harmonic transition-state theory on RPBE//rev-vdW-DF2 gives the loss of one F atom from adsorbed Al(CH3)F to the Mo(110) surface, leaving Al(CH3)* and F* a log10 of the forward rate constant in s⁻¹ (200 °C) of 7.7, a log10 of the forward rate constant in s⁻¹ (300 °C) of 8.6, a log10 of the forward rate constant in s⁻¹ (400 °C) of 9.2 and a log10 of the backward rate constant in s⁻¹ (300 °C, per site at unit coverages) of 10.2. harmonic transition-state theory on rev-vdW-DF2 predicts that COH(a) → OH(a) + C(a) on Ru(0001) precovered with 9.8 × 10¹⁴ O atoms/cm² (1.02 nm² cell) (remark: this method missed its lab check on clean surfaces' barriers; the barrier may be too high, as the path starts above the reactants' lowest state) has a log10 of the forward rate constant in s⁻¹ (200 °C) of -9.9, a log10 of the forward rate constant in s⁻¹ (300 °C) of -5.9, a log10 of the forward rate constant in s⁻¹ (400 °C) of -3.0 and a log10 of the backward rate constant in s⁻¹ (300 °C, per site at unit coverages) of 3.3. harmonic transition-state theory on optB88-vdW//rev-vdW-DF2 predicts that cyclo[CH2CH2CH2CH2CH2CH]* → cyclo[CH2CH2CH2CH2CHCH]* + H* on Rh(111) (remark: the same calculation in rev-vdW-DF2 missed its lab check on barriers) has a log10 of the forward rate constant in s⁻¹ (200 °C) of 7.5, a log10 of the forward rate constant in s⁻¹ (300 °C) of 8.4, a log10 of the forward rate constant in s⁻¹ (400 °C) of 9.1 and a log10 of the backward rate constant in s⁻¹ (300 °C, per site at unit coverages) of 5.3.